Calculated properties

formula, symmetry, case, method, remark, volume [A^3/atom]
BaMgTe2, "R-3m, no. 166", -, r²SCAN, -, 34.4
Co2ZnSn, Fm-3m, +2.4% biaxial strain in the (110) plane, HSE, doubtful, 15.7
WMoSSe3, "Pmn2_1, no. 31", -, r²SCAN+rVV10, -, 20.0
Ti3Ir2ZnGaAl2, Amm2, -, r²SCAN, -, 15.1
Ba3SeTe2, "Immm, no. 71", -, PET-MAD-S 1.6 (machine-learned potential), -, 41.1
Sc2InN3, "P2_1/m, no. 11", -, r²SCAN, -, 11.9
SrAg3AlGa, "P6_3/mmc, no. 194", -, SCAN+rVV10, -, 20.1
half-Heusler TiIrAs, "F-43m, no. 216", (001) plane strained biaxially by -1%, GGA-PBEsol, -, 16.8
Ba2ScLiO4, P4/mmm, -, SCAN+rVV10, -, 16.9
SrIr2Ge2, "I4/mmm, no. 139", -, r²SCAN, -, 19.0
MgZnHfO4, "Imma, no. 74", -, PET-OMat-S+D3(BJ) (machine-learned potential), -, 11.7
Ga3Al4Sb7, "R3m, no. 160", -, r²SCAN, -, 29.2